First-principles data

According to r²SCAN+rVV10, rhombohedral AgGe3Te4Y8 [R-3m, rhombohedral] has an ε′(633 nm) of 6.2 and an imaginary part of the relative permittivity at 633 nm of 10. At the r2SCAN meta-GGA level, Pt [R-3m] shows an ε′(633 nm) of -23 and an imaginary part of the relative permittivity at 633 nm of 20. At the r2SCAN meta-GGA level, tetragonal AgCa2NNi [P4/mmm, tetragonal] shows an ε′(633 nm) of 1.8 and an imaginary part of the relative permittivity at 633 nm of 12. At the r²SCAN+rVV10 level, monoclinic AsBaBi [C2/m, monoclinic] shows an ε′(633 nm) of 4.0 and an imaginary part of the relative permittivity at 633 nm of 11. According to r2SCAN meta-GGA, tetragonal La3N3Pt2Si2 [I4/mmm, tetragonal] has an ε′(633 nm) of 5.2 and an imaginary part of the relative permittivity at 633 nm of 6.1. At the r2SCAN meta-GGA level, monoclinic GeNaO5Te [C2/c, monoclinic] shows an ε′(633 nm) of 2.7 and an imaginary part of the relative permittivity at 633 nm of 0.19. According to r2SCAN meta-GGA, triclinic Ga2In3Sn3 [P-1, triclinic] has an ε′(633 nm) of -35 and an imaginary part of the relative permittivity at 633 nm of 30. At the r2SCAN meta-GGA level, cubic CoCuMnZn [F-43m, cubic] shows an ε′(633 nm) of -6.1 and an imaginary part of the relative permittivity at 633 nm of 16. According to r2SCAN meta-GGA, tetragonal Al2YZn9 [I41/amd, tetragonal] has an ε′(633 nm) of -16 and an imaginary part of the relative permittivity at 633 nm of 42. At the r2SCAN meta-GGA level, Sr2In2Ga [C2/m] shows an ε′(633 nm) of 2.3 and an imaginary part of the relative permittivity at 633 nm of 25. At the r2SCAN meta-GGA level, Ti6Co2Ir [Immm] shows an ε′(633 nm) of 4.6 and an imaginary part of the relative permittivity at 633 nm of 31. According to r2SCAN meta-GGA, tetragonal BaCa3Mg4 [P4/mmm, tetragonal] has an ε′(633 nm) of -5.7 and an imaginary part of the relative permittivity at 633 nm of 11. At the r2SCAN meta-GGA level, hexagonal InPtTb [P-62m, hexagonal] shows an ε′(633 nm) of 4.2 and an imaginary part of the relative permittivity at 633 nm of 18. According to r2SCAN meta-GGA, orthorhombic Cu5Sb [Cmmm, orthorhombic] has an ε′(633 nm) of -7.3 and an imaginary part of the relative permittivity at 633 nm of 12. At the r2SCAN meta-GGA level, Ga5Sn2 [C2/m] shows an ε′(633 nm) of -28 and an imaginary part of the relative permittivity at 633 nm of 35. At the r2SCAN meta-GGA level, tetragonal Ba4SrZn5 [P4/mmm, tetragonal] shows an ε′(633 nm) of -4.9 and an imaginary part of the relative permittivity at 633 nm of 12. According to r2SCAN meta-GGA, hexagonal CuInZr [P63mc, hexagonal] has an ε′(633 nm) of 5.2 and an imaginary part of the relative permittivity at 633 nm of 18. According to r2SCAN meta-GGA, tetragonal Ge2Nb5Sb [I4/mcm, tetragonal] has an ε′(633 nm) of 0.56 and an imaginary part of the relative permittivity at 633 nm of 18. According to r2SCAN meta-GGA, tetragonal HfRuSc4 [P4/mmm, tetragonal] has an ε′(633 nm) of -2.4 and an imaginary part of the relative permittivity at 633 nm of 13. At the r2SCAN meta-GGA level, Sc2C [Fd-3m] shows an ε′(633 nm) of 2.4 and an imaginary part of the relative permittivity at 633 nm of 19. According to r2SCAN meta-GGA, orthorhombic IrMnNbNi [Pmmm, orthorhombic] has an ε′(633 nm) of 9.4 and an imaginary part of the relative permittivity at 633 nm of 42. According to r2SCAN meta-GGA, tetragonal AsCaPt [I41md, tetragonal] has an ε′(633 nm) of -3.2 and an imaginary part of the relative permittivity at 633 nm of 11. According to r2SCAN meta-GGA, monoclinic Ga2Pt8Sn [C2/m, monoclinic] has an ε′(633 nm) of -5.7 and an imaginary part of the relative permittivity at 633 nm of 21. According to r2SCAN meta-GGA, C14 Os2Zr has an ε′(633 nm) of -3.7 and an imaginary part of the relative permittivity at 633 nm of 36.